DFT results

crystal & space group & system & theory & remark & result \\
\hline
NiSnO$_{2}$Cl$_{2}$ & - & 2D sheet, uniaxial strain of +1.5% parallel to the shortest primitive vector, no Poisson relaxation & rSCAN & doubtful & electron affinity 4.32 eV \\
intermetallic Ti$_{2}$Ta$_{2}$Co$_{5}$Ni & P4mm & - & DFT (PBEsol) & - & density of states within about 0.2 eV of the Fermi level 1.111 states/eV per atom; spin polarisation near the Fermi level -6.59 %; largest spin moment on one atom 1.056 μB \\
PbGeSi$_{6}$ & P3m1 & - & PET-MAD-S 1.6 (machine-learned potential) & without LO-TO splitting & highest zone-center phonon frequency 482 cm-1 \\
VPtNi & Imm2 & +2% uniaxial strain along [100], other dimensions held & DFT (PBEsol) & - & density of states within about 0.2 eV of the Fermi level 0.845 states/eV per atom; mean Fermi velocity 3.362 10⁵ m/s; energy relative to the unstrained cell 6.615 meV/atom; uniaxial stress, positive in tension 7.931 GPa \\
MoWN$_{2}$ (molybdenum tungsten nitride) & P4/mmm & - & PET-OMat-S (machine-learned potential) & - & elastic constant C44 57.19 GPa; Poisson's ratio (Hill average) 0.393; longitudinal speed of sound in a polycrystal 6.239 km/s; transverse speed of sound in a polycrystal 2.621 km/s; elastic Debye temperature 405.1 K \\
SnTi2O6 & C222 & - & SevenNet-l3i5 (machine-learned potential) & - & volume 21.6 Å³/atom \\
RbYOTe & Pmm2 & -0.75% biaxial strain in the (001) plane & DFT-LDA & - & calculated band gap 0.00 eV \\
Li$_{8}$WO$_{6}$ (lithium tungsten oxide) & R$\bar{3}$ & - & DFT-LDA & doubtful & density of states within about 0.4 eV of the Fermi level 0.440 states/eV per atom \\
HfWCN & P3m1 & - & PET-OMAD-S (machine-learned potential) & without LO-TO splitting & highest zone-center phonon frequency 724 cm-1 \\
Ge$_{8}$SSe$_{7}$ & Pm & - & LDA+SOC & - & mean electron effective mass 0.22 m_e \\
intermetallic Co$_{3}$Pd & C2/m & - & MEAM (force field) & - & shear modulus (Hill average) 130.9 GPa; Young's modulus (Hill average) 337.7 GPa; Poisson's ratio (Hill average) 0.290; longitudinal speed of sound in a polycrystal 6.782 km/s; transverse speed of sound in a polycrystal 3.689 km/s; elastic Debye temperature 531.9 K \\
Mg$_{4}$Ge$_{2}$SnSiN$_{8}$ & P1 & applied [001]–[100] shear of +2.25% & DFT (PBE) & - & energy relative to the unstrained cell 1.682 meV/atom; shear stress 1.955 GPa \\